Relaxed structures from a DFT study of Mo(PF3)6 adsorbed on Si-terminated tetragonal MoSi2(112) precovered with 3.6 CH3 per nm²

They can include metastable forms and reference structures, such as a clean host or a free molecule. Learned potentials proposed many of the starting structures, and made any amorphous part.

A slab (C6F18H18Mo33P6Si80), relaxed in rev-vdW-DF2 with the first 64 atoms held:
161
Lattice="12.8556 0 0 -0.0108 12.8556 0 0 0 30" pbc="T T F"
Si 0.033 0.033 6
Si 6.461 0.033 6
Si 3.244 3.247 6
Si 9.672 3.247 6
Si 0.028 6.461 6
Si 6.456 6.461 6
Si 3.239 9.675 6
Si 9.667 9.675 6
Si 4.03 0.817 6.673
Si 10.458 0.817 6.673
Si 0.814 4.031 6.673
Si 7.242 4.031 6.673
Si 4.025 7.245 6.673
Si 10.453 7.245 6.673
Si 0.808 10.459 6.673
Si 7.236 10.459 6.673
Mo 1.63 1.631 7.321
Mo 8.058 1.631 7.321
Mo 4.841 4.845 7.321
Mo 11.269 4.845 7.321
Mo 1.624 8.059 7.321
Mo 8.052 8.059 7.321
Mo 4.836 11.273 7.321
Mo 11.263 11.273 7.321
Si 5.657 2.445 7.968
Si 12.085 2.445 7.968
Si 2.44 5.659 7.968
Si 8.868 5.659 7.968
Si 5.652 8.873 7.968
Si 12.079 8.873 7.968
Si 2.435 12.087 7.968
Si 8.863 12.087 7.968
Si 0.015 0.015 8.641
Si 6.443 0.015 8.641
Si 3.226 3.229 8.641
Si 9.654 3.229 8.641
Si 0.01 6.443 8.641
Si 6.438 6.443 8.641
Si 3.221 9.657 8.641
Si 9.649 9.657 8.641
Mo 4.042 0.829 9.289
Mo 10.47 0.829 9.289
Mo 0.826 4.043 9.289
Mo 7.253 4.043 9.289
Mo 4.037 7.257 9.289
Mo 10.465 7.257 9.289
Mo 0.82 10.471 9.289
Mo 7.248 10.471 9.289
Si 1.642 1.643 9.937
Si 8.069 1.643 9.937
Si 4.853 4.857 9.937
Si 11.281 4.857 9.937
Si 1.636 8.071 9.937
Si 8.064 8.071 9.937
Si 4.847 11.285 9.937
Si 11.275 11.285 9.937
Si 5.639 2.427 10.609
Si 12.066 2.427 10.609
Si 2.422 5.641 10.609
Si 8.85 5.641 10.609
Si 5.633 8.855 10.609
Si 12.061 8.855 10.609
Si 2.417 12.069 10.609
Si 8.845 12.069 10.609
Mo 0.009 6.444 11.249
Mo 9.65 9.656 11.248
Mo 0.021 0.009 11.255
Mo 6.442 0.014 11.254
Mo 3.226 3.228 11.255
Mo 9.646 3.236 11.255
Mo 6.443 6.436 11.256
Mo 3.214 9.664 11.257
Si 4.023 0.814 11.846
Si 10.446 7.24 11.847
Si 10.45 0.81 11.867
Si 0.81 4.028 11.87
Si 7.239 4.025 11.869
Si 4.018 7.237 11.869
Si 0.807 10.453 11.867
Si 7.231 10.457 11.869
Si 1.62 1.641 12.739
Si 11.281 4.835 12.74
Si 8.045 8.07 12.736
Si 4.846 11.26 12.74
Si 8.061 1.64 12.78
Si 4.845 4.852 12.775
Si 1.631 8.071 12.777
Si 11.273 11.284 12.768
Mo 12.053 2.415 13.121
Mo 2.414 5.637 13.124
Mo 5.623 8.841 13.122
Mo 8.84 12.061 13.123
Mo 5.622 2.413 13.154
Mo 8.836 5.627 13.17
Mo 12.044 8.841 13.151
Mo 2.401 12.054 13.169
Si 0.016 0.058 13.843
Si 9.676 3.245 13.843
Si 0.064 6.443 13.839
Si 6.437 6.48 13.843
Si 3.245 9.675 13.848
Si 9.66 9.706 13.835
Si 6.503 0 13.851
Si 3.221 3.28 13.851
Si 4.025 0.761 14.288
Si 10.437 7.199 14.298
Si 10.377 0.806 14.486
Si 0.77 3.981 14.475
Si 7.138 4.042 14.487
Si 3.942 7.237 14.488
Si 7.252 10.349 14.472
Si 0.692 10.48 14.483
C 10.37 0.78 16.391
C 0.659 3.992 16.374
C 7.144 4.014 16.39
C 3.94 7.206 16.394
C 7.262 10.283 16.371
C 0.625 10.449 16.384
H 0.691 2.959 16.749
H 7.515 3.037 16.735
H 12.545 4.429 16.664
H 4.184 6.19 16.744
H 7.456 9.247 16.693
H 12.428 10.513 16.706
H 6.27 10.576 16.742
H 10.625 12.626 16.746
H 9.355 1.012 16.752
H 11.078 1.508 16.815
H 6.117 4.142 16.767
H 1.468 4.579 16.834
H 7.786 4.808 16.799
H 2.932 7.459 16.761
H 4.667 7.916 16.814
H 1.035 9.496 16.755
H 8.026 10.946 16.8
H 1.191 11.284 16.819
F 6.368 0.563 17.403
F 3.885 11.151 17.358
F 2.19 0.883 17.471
F 3.951 2.492 17.492
P 3.169 1.566 18.505
P 3.97 11.118 18.934
P 6.368 0.51 18.982
F 2.166 2.659 19.054
F 5.051 9.974 19.066
F 7.287 1.772 19.231
F 2.693 10.226 19.198
F 7.468 12.261 19.162
Mo 4.31 0.28 20.123
F 0.931 12.615 20.248
F 4.966 3.624 20.421
P 2.2 12.802 21.169
P 4.778 2.302 21.265
P 5.314 11.976 21.917
F 6.11 2.399 22.108
F 5.105 10.421 22.083
F 1.991 11.529 22.08
F 6.878 12.01 22.114
F 1.607 1.019 22.151
F 3.794 2.877 22.351
F 4.908 12.4 23.385

A slab (C6F18H18Mo33P6Si80), relaxed in rev-vdW-DF2 with the first 64 atoms held:
161
Lattice="12.8556 0 0 -0.0108 12.8556 0 0 0 30" pbc="T T F"
Si 0.033 0.033 6
Si 6.461 0.033 6
Si 3.244 3.247 6
Si 9.672 3.247 6
Si 0.028 6.461 6
Si 6.456 6.461 6
Si 3.239 9.675 6
Si 9.667 9.675 6
Si 4.03 0.817 6.673
Si 10.458 0.817 6.673
Si 0.814 4.031 6.673
Si 7.242 4.031 6.673
Si 4.025 7.245 6.673
Si 10.453 7.245 6.673
Si 0.808 10.459 6.673
Si 7.236 10.459 6.673
Mo 1.63 1.631 7.321
Mo 8.058 1.631 7.321
Mo 4.841 4.845 7.321
Mo 11.269 4.845 7.321
Mo 1.624 8.059 7.321
Mo 8.052 8.059 7.321
Mo 4.836 11.273 7.321
Mo 11.263 11.273 7.321
Si 5.657 2.445 7.968
Si 12.085 2.445 7.968
Si 2.44 5.659 7.968
Si 8.868 5.659 7.968
Si 5.652 8.873 7.968
Si 12.079 8.873 7.968
Si 2.435 12.087 7.968
Si 8.863 12.087 7.968
Si 0.015 0.015 8.641
Si 6.443 0.015 8.641
Si 3.226 3.229 8.641
Si 9.654 3.229 8.641
Si 0.01 6.443 8.641
Si 6.438 6.443 8.641
Si 3.221 9.657 8.641
Si 9.649 9.657 8.641
Mo 4.042 0.829 9.289
Mo 10.47 0.829 9.289
Mo 0.826 4.043 9.289
Mo 7.253 4.043 9.289
Mo 4.037 7.257 9.289
Mo 10.465 7.257 9.289
Mo 0.82 10.471 9.289
Mo 7.248 10.471 9.289
Si 1.642 1.643 9.937
Si 8.069 1.643 9.937
Si 4.853 4.857 9.937
Si 11.281 4.857 9.937
Si 1.636 8.071 9.937
Si 8.064 8.071 9.937
Si 4.847 11.285 9.937
Si 11.275 11.285 9.937
Si 5.639 2.427 10.609
Si 12.066 2.427 10.609
Si 2.422 5.641 10.609
Si 8.85 5.641 10.609
Si 5.633 8.855 10.609
Si 12.061 8.855 10.609
Si 2.417 12.069 10.609
Si 8.845 12.069 10.609
Mo 3.227 3.228 11.247
Mo 0.02 0.019 11.261
Mo 6.44 0.017 11.252
Mo 9.659 3.225 11.254
Mo 0.01 6.441 11.252
Mo 6.432 6.437 11.254
Mo 3.217 9.662 11.254
Mo 9.647 9.655 11.253
Si 0.808 4.027 11.843
Si 4.025 0.813 11.851
Si 10.45 0.815 11.869
Si 7.232 4.026 11.869
Si 4.021 7.235 11.869
Si 10.446 7.243 11.872
Si 0.806 10.452 11.868
Si 7.234 10.454 11.872
Si 1.629 1.628 12.724
Si 11.256 4.859 12.739
Si 4.85 11.26 12.736
Si 8.066 1.638 12.776
Si 4.849 4.854 12.788
Si 1.631 8.069 12.774
Si 8.056 8.062 12.762
Si 11.267 11.277 12.768
Mo 2.405 5.631 13.149
Mo 8.838 5.633 13.124
Mo 5.626 8.843 13.123
Mo 12.05 8.85 13.124
Mo 8.839 12.058 13.124
Mo 5.627 2.41 13.151
Mo 12.046 2.412 13.163
Mo 2.402 12.048 13.169
Si 0.021 0.018 13.846
Si 6.502 0.009 13.846
Si 3.247 3.244 13.84
Si 9.671 3.254 13.842
Si 0.007 6.499 13.846
Si 6.467 6.472 13.848
Si 3.249 9.672 13.839
Si 9.677 9.683 13.847
Si 4.028 0.749 14.308
Si 0.768 4.008 14.286
Si 10.423 0.736 14.493
Si 7.232 3.977 14.48
Si 3.969 7.237 14.48
Si 10.398 7.21 14.482
Si 0.742 10.404 14.491
Si 7.219 10.387 14.482
C 10.342 0.771 16.395
C 7.197 3.961 16.385
C 3.958 7.23 16.384
C 10.369 7.179 16.386
C 0.769 10.321 16.393
C 7.178 10.38 16.386
H 9.295 0.928 16.703
H 6.212 4.311 16.731
H 10.504 6.143 16.733
H 4.301 6.25 16.748
H 9.384 7.528 16.736
H 0.937 9.275 16.698
H 6.168 10.658 16.728
F 0.867 1.48 16.83
H 10.965 1.571 16.817
H 7.341 2.932 16.751
H 7.978 4.612 16.806
H 2.932 7.391 16.751
H 11.152 7.816 16.822
H 4.616 8.014 16.787
H 7.393 9.363 16.751
H 12.647 10.637 16.791
H 1.56 10.952 16.822
H 7.91 11.08 16.813
H 10.661 12.655 16.798
F 3.433 3.756 17.204
F 12.049 3.982 17.393
F 0.958 5.579 17.562
F 2.49 0.306 18.11
P 1.22 1.217 18.343
P 0.211 4.524 18.471
F 0.179 0.061 18.616
F 4.636 2.49 18.816
P 3.451 3.529 18.769
F 4.282 4.817 19.158
F 12.083 5.533 19.191
F 10.952 2.234 19.808
Mo 1.411 3.025 19.852
P 12.177 2.42 20.788
F 1.891 6.289 20.779
F 2.334 0.035 21.28
P 2.471 1.603 21.415
P 1.79 4.819 21.351
F 12.04 1.049 21.558
F 4.031 1.668 21.635
F 11.463 3.339 21.849
F 3.132 4.825 22.184
F 0.8 5.116 22.539
F 2.039 1.722 22.931
